dielectric-dependent r²SCAN hybrid on r²SCAN geometries run on InP (F-43m), Si on In's site at the P core of the perfect 60° dislocation, Burgers vector 1/2⟨110⟩, line along ⟨110⟩, glide plane (111), core structure: glide set, with a 5/7 ring and a single period, one defect per 16.7 Å of line (remark: the same calculation in r2SCAN missed its lab check in Si; includes the potential of a charged line, which depends on the cell) finished: defect–dislocation binding energy for q = +1, positive for attraction = 0.84 eV
HSE06 on r²SCAN geometries run on silicon (Si) (Fd-3m), Zr on an interstitial site at the Shockley partial with a 30° angle between Burgers vector and dislocation line, Burgers vector 1/6⟨112⟩, line along ⟨110⟩, glide plane (111), core structure: glide set, with its core atoms paired along the line, one defect per 15.4 Å of line (remark: the same calculation in r2SCAN missed its lab check) finished: defect–dislocation binding energy for q = +1, positive for attraction = 0.71 eV, defect–dislocation binding energy for q = 0, positive for attraction = 0.95 eV
dielectric-dependent r²SCAN hybrid on r²SCAN geometries run on aluminum arsenide (AlAs) (F-43m), Be_Al at the As core of the perfect 60° dislocation, Burgers vector 1/2⟨110⟩, line along ⟨110⟩, glide plane (111), core structure: glide set, with a 5/7 ring and a single period, one defect per 16.1 Å of line (remark: the same calculation in r2SCAN missed its lab check in Si; includes the potential of a charged line, which depends on the cell) finished: binding energy to the dislocation (positive = attractive) for a mid-gap Fermi level, charge state +1 at the core and -1 in the bulk = 0.16 eV
HSE06 on r²SCAN geometries run on gallium(III) nitride (GaN) (P6₃mc), interstitial Be at the threading mixed (a+c) dislocation, b = 1/3⟨11-23⟩, line direction [0001], slip plane (1-100), lowest-energy core found, one defect every 10.4 Å along the line (remark: the same calculation in r2SCAN missed its lab check in Si; may not be converged with the cell's size; the clean core glided as it trapped holes) finished: defect–dislocation binding energy at EF = EV + 1 eV, positive for attraction = 3.64 eV, defect–dislocation binding energy at EF = EV + 2.79 eV, positive for attraction = 5.99 eV
dielectric-dependent r²SCAN hybrid on r²SCAN geometries run on silicon carbide (SiC) (F-43m), He_i at the Si core of the Lomer edge dislocation, Burgers vector 1/2⟨110⟩, line along ⟨110⟩, glide plane (001), core structure: 5/7 ring, one defect per 12.3 Å of line (remark: the same calculation in r2SCAN missed its lab check in Si; the crystal between the cell's cores is strongly sheared) finished: defect–dislocation binding energy for q = 0, positive for attraction = 1.51 eV
r²SCAN on PBEsol geometries run on gold (Au) (Fm-3m), 1/2⟨110⟩ edge dislocation with an H interstitial, b = 1/2⟨110⟩, ξ ∥ ⟨112⟩, (111) glide plane, defect repeated periodically every 10.0 Å along the line (remark: this method missed its lab check in other metals) finished: segregation energy to the dislocation, sign chosen so that positive means attraction = 0.16 eV
DFT-r2SCAN run on carbon (C) (Fd-3m), substitutional Ti on the C site at the Lomer dislocation core, Burgers vector 1/2⟨110⟩, line along ⟨110⟩, glide plane (001), core structure: 5/7 ring, one defect per 10.1 Å of line (remark: this method missed its lab check in Si; the crystal between the cell's cores is strongly sheared) finished: defect–dislocation binding energy for q = 0, positive for attraction = 6.96 eV, defect–dislocation binding energy for q = -1, positive for attraction = 8.32 eV
DFT-r2SCAN run on gallium(III) arsenide (GaAs) (F-43m), Ga-site Fe impurity at the Lomer edge dislocation with As core, Burgers vector 1/2⟨110⟩, line along ⟨110⟩, glide plane (001), core structure: 5/7 ring, one defect per 16.0 Å of line (remark: this method missed its lab check in Si; may be much too strong, as the cell's other dislocations add to the shear; the clean dislocation would itself be charged; includes the potential of a charged line, which depends on the cell; the crystal between the cell's cores is strongly sheared) finished: defect–dislocation binding energy for q = -1, positive for attraction = 0.77 eV